Q: What does LDA give for MnPS$_3$ (C2/m) (remark: not the ground state)?
A: The magnetic moment per atom is 1.0 μB/atom.

Task: estimate the PBEsol result for N substituting for C (site 6 of 6) in TiSiC2 (P3m1) (1 in 18) (remark: doubtful: the moment doesn't fit the electron count, so bands are partly filled on this k-mesh).
Answer: net spin magnetisation per cell 0.741 μB and highest spin magnetic moment among all atomic sites 0.091 μB

Task: estimate the PBE+D3(BJ) result for Ti$_2$N$_2$ClBr (Pmm2).
Answer: incompressibility 47 GPa

Q: What does PBE+D3(BJ) give for neutral antisite S on the Sb sublattice (SSb) (3-fold site) in Sb$_2$STe$_2$ (R3m) (35-atom host supercell)?
A: The mean outward relaxation of the nearest neighbours around the defect is 0.177 Å and the largest host-atom relaxation distance is 0.347 Å.

Task: estimate the PBE result for the (010) surface of Hf$_2$ZrCN$_2$ (Imm2) (4.6 Å thick film).
Answer: average nearest-neighbor distance 2.220 Å, film thickness measured between the outermost atomic centers 2.401 Å and minimum atomic pair distance r$_{min}$ 2.186 Å

Q: What does MS2 give for ordered Al$_{0.25}$Ga$_{0.75}$P (P$\bar{4}$3m)?
A: The atomic volume is 21 Å³ per atom.

Task: estimate the PBE result for the (11$\bar{2}$0) surface of Mg$_4$GaBi (R$\bar{3}$m) (7.0 Å thick film).
Answer: work function φ 3.5 eV

Q: What does LDA give for SnSi2O6 (C2)?
A: The theoretical density is 3.724 g/cm3, the average nearest-neighbor distance is 1.654 Å, the unit-cell edge length a is 9.032 Å, the unit-cell parameter b is 4.767 Å, the unit-cell parameter c is 5.611 Å and the lattice angle β of the conventional cell is 90.60 degrees.

Task: estimate the PBE result for SnCSi$_6$ (Pm).
Answer: density of states within about 0.4 eV of the Fermi energy 0.160 states/eV per atom and ΔH$_{mix}$ relative to SnSi$_3$ (P3m1) and CSi$_3$ (P3m1) 23.45 meV per atom

Task: estimate the r2SCAN+D3(BJ)-ATM result for a substitutional Bi impurity at the Si site (BiSi) (next to 4 Pd, 2 Pt and 2 Si) in PtPdSi$_2$ (Pmc2$_1$) (1-in-16 replacement) (remark: doubtful: it includes the strain energy of another functional's geometry).
Answer: substitution energy 2.1 eV

Q: What does optB88-vdW give for the (100) surface of AgCu$_2$Al$_3$ (C2) (6.8 Å thick film)?
A: The calculated E$_g$ is 0.0 eV.

Q: What does r2SCAN give for CSi$_3$ (P3m1)?
A: The density of states within about 0.2 eV of the Fermi energy is 0.208 states/eV per atom and the ⟨v$_F$⟩ is 5.414 10⁵ m/s.

Q: What does SevenNet-l3i5 (machine-learned potential) give for neutral Li in an interstitial position ($\mathrm{Li_{i}}$) in Ti$_5$SiN$_8$ (I$\bar{4}$) (28-atom supercell, referenced to the pure elements)?
A: The energy of formation is 0.1 eV.

Q: What does HSE06@PBE give for BaHgO2 (R-3m)?
A: The calculated maximum gap around the Fermi energy is 4.045 eV and the calculated gap between the highest occupied and lowest unoccupied levels is 4.045 eV.

Task: estimate the PBEsol result for Be$_2$ZnCdO$_4$ (Pm).
Answer: average electron effective mass 0.31 mₑ

Task: estimate the PBE result for the (100) surface of CrMnB$_8$ (C2/m) (8.1 Å thick film).
Answer: density of states within about 0.2 eV of the Fermi energy 0.267 states/eV per atom

Task: estimate the LDA result for a sheet of TiBr3 (R-3) (1 layer).
Answer: magnetic moment per atom 0.2 μB/atom

Q: What does AM05 give for Li2GeSe2S (Cc) (remark: doubtful: it includes the strain energy of another functional's geometry)?
A: The ΔH$_{mix}$ relative to Li$_2$GeS$_3$ (Cc) and Li$_2$GeSe$_3$ (Cc) is 18.26 meV per atom.

Q: What does r2SCAN give for the (010) surface of InGa4AlN6 (Cm) (9.8 Å film)?
A: The average nearest-neighbor distance is 1.901 Å, the film thickness measured between the outermost atomic centers is 8.514 Å and the minimum atomic pair distance r$_{min}$ is 1.828 Å.

Task: estimate the PBEsol result for the (001) surface of orthorhombic BaI2 (Pnma) (15.9 Å film).
Answer: ionization energy 6.6 eV

Q: What does SevenNet-0 (machine-learned potential) give for a neutral Nb interstitial in Hf2ZrNbO8 (Amm2) (24-atom cell, from the pure elements)?
A: The energy of formation is 4.1 eV.

Task: estimate the PBEsol result for the (100) surface of orthorhombic Cu$_2$GeSe$_3$ (Imm2) (8.0 Å thick film).
Answer: γ$_{surf}$ 0.4 J/m2

Q: What does LDA give for the (100) surface of CoNiSi$_4$ (Pmmn) (5.7 Å thick film)?
A: The work function φ is 5.1 eV.

Q: What does PBEsol give for a substitutional S impurity at the P site (SP) (next to 1 P) in CuPt-type In$_{0.5}$Ga$_{0.5}$P (1-in-14 replacement)?
A: The unit-cell edge length a is 3.967 Å, the unit-cell parameter c is 20.10 Å, the mean dopant–nearest-neighbour distance is 2.309 Å and the atomic volume change ΔΩ/Ω$_0$ is 0.263 %.